compound; symmetry; functional; result; observed
Sr2AlGe2; C2/m; DFT-r2SCAN; "unscreened plasma energy of free electrons 2.41 eV; least unscreened plasma energy over polarisations 1.99 eV; lowest plasmon 12.45 eV; sunlight absorbed by an opaque piece 57 %; daylight through a 10 nm film 31 %; width of hyperbolic range 0.00 eV"; -
La2Ir4AuSb3; P-4m2; DFT-r2SCAN; "electrons per atom (filled shells, Au 5d) 9.6; band centre from the Fermi level (filled shells, Au 5d) -4.87 eV; electrons per atom (filled shells, Sb 5s) 1.5; band centre from the Fermi level (filled shells, Sb 5s) -10.63 eV; electrons per atom (filled shells, Sb 5p) 3.3; band centre from the Fermi level (filled shells, Sb 5p) -4.45 eV"; -
K₂PbCu₂Br₆; C2/m, No. 12; r2SCAN+rVV10; "mean Bader basin volume (K) 23.9 Å³; mean Bader basin volume (Pb) 25.5 Å³; mean Bader basin volume (Cu) 16.2 Å³; mean Bader basin volume (Br) 40.3 Å³"; -
half-Heusler ScPdSb; F-43m; DFT-r2SCAN; "shear modulus 50.6 GPa; Young's modulus 132 GPa; Poisson ratio 0.30; density 7.11 g/cm³; hydrostatic bulk modulus 109 GPa; universal anisotropy index 0.22"; -
Ni₈Zn₂In; C2/m, No. 12; DFT-r2SCAN; "quadrupole coupling size (In) 31.2 MHz; highest NQR line (In) 5.08 MHz"; -
CuSbTeO₆; P3̄1c, No. 163; r2SCAN+U; "states at the Fermi level per eV per atom of its element (Cu 3d) 0.37; states at the Fermi level per eV per atom of its element (Sb 5s) 0.001; states at the Fermi level per eV per atom of its element (Sb 5p) 0.001; states at the Fermi level per eV per atom of its element (Te 5s) 0.001; states at the Fermi level per eV per atom of its element (Te 5p) 0.001; states at the Fermi level per eV per atom of its element (O 2p) 0.012"; -
SrAg₂GaF₈; P2/m, No. 10; DFT-r2SCAN; "field gradient Vzz (Ag) -9.45 ×10²¹ V/m²; field gradient's asymmetry (Ag) 0.60; field gradient Vzz (Sr) 8.13 ×10²¹ V/m²; field gradient's asymmetry (Sr) 0.62; quadrupole coupling size (Sr) 60.0 MHz; highest NQR line (Sr) 9.68 MHz"; -
Ru2Pt; P-3m1; DFT-r2SCAN; mean interband ε2 from 800 to 2500 nm 87; -
TiPd₅Pt₆; Immm, No. 71; DFT-r2SCAN; "mean Bader charge (Ti) 1.70 e; mean Bader charge (Pd) 0.04 e; mean Bader charge (Pt) -0.32 e"; -
C₃H₄N₄; P2₁/c, No. 14; r2SCAN+rVV10; "electron density of states mass 4.8 m_e; effective density of conduction states at 300 K 2.7e+20 per cm³; distance to the next conduction band 0.00 eV; hole mass 2.5 m_e; hole density of states mass 2.6 m_e; effective density of valence states at 300 K 1.1e+20 per cm³"; -
Ba₂LaRhO₆; Fm3̄m, No. 225; DFT-HSE06; calculated least direct gap 1.45 eV; -
ZrW₂O₈; Pmn2₁, No. 31; DFT-r2SCAN; "bulk over shear modulus 2.78; longitudinal sound speed 4.78 km/s; transverse sound speed 2.36 km/s; mean sound speed 2.65 km/s; Debye temperature 300 K; minimum lattice thermal conductivity 0.77 W/(m K)"; ZrW2O8 (phase not stated): Debye temperature = 311 K (calorimetric, from Debye T^3 law, 1.8-2.6 K, low-temperature heat capacity)
K₃LiSiO₄; P2₁/c, No. 14; DFT-r2SCAN; "electron mass (along b) 0.50 m_e; electron mass (across that direction) 0.51 m_e"; -
Pu3SnH; Pm-3m; DFT-r2SCAN; "electrons per atom (filled shells, Sn 5p) 2.5; band centre from the Fermi level (filled shells, Sn 5p) -2.16 eV; electrons per atom (filled shells, H 1s) 0.9; band centre from the Fermi level (filled shells, H 1s) -5.62 eV"; -
SrWNiP₂; I4̄m2, No. 119; DFT-r2SCAN; "permittivity at 633 nm (ε1) 6.4; permittivity at 633 nm (ε2) 15"; -
SrRuSi₂; P2₁/m, No. 11; DFT-r2SCAN; "quadrupole coupling size (Ru) 40.1 MHz; highest NQR line (Ru) 11.7 MHz"; -
La4SnBi2Te; I-4m2; r2SCAN+rVV10; calculated band gap with spin-orbit coupling 0.00 eV; -
Cr₃N₂; R3̄c, No. 167; DFT-r2SCAN; "unscreened plasma energy of free electrons 2.15 eV; lowest plasmon 13.89 eV; sunlight absorbed by an opaque piece 45 %; daylight through a 10 nm film 22 %; mean interband ε2 from 800 to 2500 nm 34"; -
LaPdCuSb₂; P4/nmm, No. 129; DFT-r2SCAN; volume 22.4 Å³/atom; -
Ac₃Ni₂MnO₉; P3̄m1, No. 164; r2SCAN+U; formation energy -2.71 eV/atom; -
Y₂NiTe; Cmcm, No. 63; DFT-r2SCAN; "nearest neighbours (Ni–Ni) 2.61 Å; nearest neighbours (Y–Ni) 2.77 Å; nearest neighbours (Y–Te) 3.11 Å"; -
Y₉Mg₅Pt₄; P4/mmm, No. 123; DFT-r2SCAN; "permittivity at 633 nm (ε1) -3.4; permittivity at 633 nm (ε2) 13"; -
Mn₃FeSe₆; R3, No. 146; DFT-r2SCAN; site moments (Fe) -3.58 μB; -
Ni₅Ge; Cmmm, No. 65; DFT-r2SCAN; "mean Bader basin volume (Ni) 10.6 Å³; mean Bader basin volume (Ge) 12.3 Å³"; -
Hf₄ZnAl; C2/m, No. 12; DFT-r2SCAN; "states at Fermi level with spin-orbit coupling 0.55 per eV per atom; cohesive energy with spin-orbit coupling 5.10 eV/atom"; -
Bi₅O₇F; P1̄, No. 2; r2SCAN+rVV10; "nearest neighbours (Bi–O) 2.09 Å; nearest neighbours (Bi–F) 2.52 Å"; -
Ta₂GeC; R3m, No. 160; DFT-r2SCAN; "colour CIELAB (L*) 76; colour CIELAB (a*) 3; colour CIELAB (b*) 3; colour CIELAB (C*) 4"; -
C₈H₇IO₂Ru; P1̄, No. 2; r2SCAN+rVV10; "mean Bader basin volume (Ru) 15.9 Å³; mean Bader basin volume (H) 6.4 Å³; mean Bader basin volume (C) 10.4 Å³; mean Bader basin volume (O) 19.8 Å³; mean Bader basin volume (I) 49.4 Å³"; -
Hf₂In₂C; R3̄m, No. 166; DFT-r2SCAN; resistivity times mean free path along worst axis 61.6 ×10⁻¹⁶ Ω m²; -
V₆MoRh; Cmmm, No. 65; DFT-r2SCAN; "interband ε2 (3 eV) 26; interband ε2 (5 eV) 11"; -
BiPt₂Se₃; P3̄m1, No. 164; r2SCAN+rVV10; "states at the Fermi level per eV per atom of its element (Bi 6s) 0.025; states at the Fermi level per eV per atom of its element (Bi 6p) 0.89; states at the Fermi level per eV per atom of its element (Pt 5d) 0.26; states at the Fermi level per eV per atom of its element (Se 4p) 0.25"; -
C₁₂H₁₈; P1̄, No. 2; r2SCAN+rVV10; "bulk over shear modulus 2.03; longitudinal sound speed 4.21 km/s; transverse sound speed 2.29 km/s; mean sound speed 2.56 km/s; Debye temperature 388 K; minimum lattice thermal conductivity 1.3 W/(m K)"; -